Simulation summary

When Co₄NiPt₄Cu in Cm (at 4.5 GPa) is calculated with DFT (PBEsol), the net magnetic moment μ is 0.91 μB per atom.

We ran HSE06 hybrid DFT on triiron boride in I4̄2m and found that its net magnetic moment μ is 2.06 μB per atom.

When Sr₂Ni₄Si₃ in I4̄m2 is calculated with DFT-LDA, the net magnetic moment μ is 0.05 μB per atom.

When Cu6Fe2GeS8 in P-4m2 is calculated with BEEF-vdW (remark: not the ground state), the net magnetic moment μ is 0.36 μB per atom.

When BaCrS₂ in P4/nmm is calculated with DFT-LDA, the net magnetic moment μ is 0.94 μB per atom.

When Ca₂CuWO₆ in C2/m is calculated with DFT (PBEsol), the net magnetic moment μ is 0.10 μB per atom.

We ran AM05 on CrPSiO in Pmc21 (spins up-up-down-down) and found that its net magnetic moment μ is 0.00 μB per atom.

When Hf₂MnPt₉ in P4/mmm (spins ferromagnetic) is calculated with r2SCAN meta-GGA, the net magnetic moment μ is 0.41 μB per atom.